DFT results

Ta5Fe (P4/mmm)
functional: hybrid DFT (HSE06)
remark: doubtful: it includes the strain energy of another functional's geometry
formation energy: 0.05 eV/atom

Mg₂Pt₆B (P4/mmm, No. 123), neutral Ptᵢ, 36 atoms per supercell
functional: DFT (r2SCAN)
largest shift of a host atom: 0.531 Å

Sc₁₀In₃Sb₃ (P6̄2m, No. 189), neutral V_In, 32 atoms per supercell
functional: DFT (PBEsol)
density of states within about 0.4 eV of the Fermi level: 0.943 states/eV per atom

WAgCu, (100) film, ~11 Å thick, outermost Ag replaced by Ni
functional: BEEF-vdW
calculated band gap: 0.00 eV

RbKSc₂S₄ (P6̄m2, No. 187), Lu_Sc, substitution level 1/8
functional: DFT (PBEsol)
substitution energy: -0.25 eV

AgAlTe2 (I-42d), Ta substituting for Al, 1 in 8
functional: r2SCANh
calculated widest gap near the Fermi level: 1.367 eV
calculated gap between filled and empty levels: 1.367 eV
net spin moment of the cell: 2 μB
largest spin moment on one atom: 1.329 μB
measured: undoped AgAlTe2 (chalcopyrite, I-42d): band gap 2.27 eV (direct)

Ba₂CaIn₂Sb₄ (C2/m, No. 12)
functional: hybrid DFT (HSE06)
density of states within about 0.2 eV of the Fermi level: 0.170 states/eV per atom

Hf₂TiV₂S₁₀ (P3̄m1, No. 164), neutral v_S (site 2 of 5), 45-atom supercell, elemental reference states
functional: rVV10
formation energy: 2.03 eV

LaRuGe₃ (I4mm, No. 107), (100) slab, 8.8 Å thick film
functional: SG4
density of states within about 0.2 eV of the Fermi level: 0.507 states/eV per atom

Ca2Al3Si4 (P21), La substituting for Ca (site 1 of 2), 1 in 8
functional: SCAN+rVV10
remark: doubtful: it includes the strain energy of another functional's geometry
substitution energy: -0.62 eV

In4AlN5 (Cm), neutral N vacancy (site 5 of 5), 30-atom cell, from the pure elements
functional: DFT (r2SCAN)
formation energy: 2.50 eV

ZrNbMn₄ (P3̄m1, No. 164), (101̄0) slab, 8.3 Å thick film
functional: DFT (PBEsol)
remark: doubtful
density of states within about 0.2 eV of the Fermi level: 1.271 states/eV per atom
spin polarisation near the Fermi level: 8.00 %
largest spin moment on one atom: 3.056 μB

Cs2SnCl2I2 (I4/mmm), (100) surface, 8.3 Å film
functional: DFT (PBEsol)
ionization potential: 4.78 eV

ordered Sn₀.₈Ge₀.₂Te (I4, No. 79)
functional: hybrid DFT (HSE06)
volume: 31.4 Å³/atom

Si₁₅Cl (Cm, No. 8), long dopant–dopant distance
functional: WC
remark: doubtful: it includes the strain energy of another functional's geometry
interaction energy of the pair (negative for attraction): -1.838 eV

Ti₄MnCu (P4/mmm, No. 123)
functional: DFT (r2SCAN)
density of states within about 0.4 eV of the Fermi level: 1.259 states/eV per atom